Simulation summary

## Sr₂CuInO₃Te (space group P4/nmm, #129)
PBEsol results
remark: doubtful: the gap is so narrow that the bands may be crossed or inverted
theoretical band gap Eg: 0.14 eV

## NbFe₄Pd (space group F-43m, #216)
r2SCAN+rVV10 results
theoretical band gap Eg: 0.00 eV

## ordered Si₀.₂₅Sn₀.₂₅Ge₀.₅O₂ (space group Imm2, #44)
mBJ results
theoretical band gap Eg: 3.75 eV

## A15 Nb₃Te
HSE12s+SOC results
theoretical band gap Eg: 0.00 eV
lab value: band gap 0 eV (A15, a metal, no gap)

## Hf₂CN₄ (space group P-3m1, #164), +2% strain along the [0001] axis, no transverse cell relaxation
vdW-DF-cx results
theoretical band gap Eg: 2.40 eV

## BaMgAu (space group P4/nmm)
WC results
remark: doubtful: it relaxed to a cell whose proportions differ from the given one's by over 8%
theoretical band gap Eg: 0.00 eV

## rutile IrO₂, -2.4% biaxial strain parallel to (110)
LAK results
theoretical band gap Eg: 0.00 eV
lab value: unstrained IrO2 (rutile, P42/mnm): band gap 0 eV (metallic, no gap)

## PtAl₄Ga (space group P4/mmm, #123)
mBEEF results
theoretical band gap Eg: 0.00 eV

## Heusler FeCo₂Ge (space group Fm-3m, #225)
HSE06 results
theoretical band gap Eg: 0.00 eV

## NbRuAl₂ (space group P4/mmm, #123)
MS0 results
theoretical band gap Eg: 0.00 eV

## AlBN₂ (space group R3m, #160), under +2.25% shear between [1-100] and [0001]
LDA results
theoretical band gap Eg: 2.83 eV

## Ni4SnSiO8 (space group F-43m)
DD-r2SCANH results
theoretical band gap Eg: 3.42 eV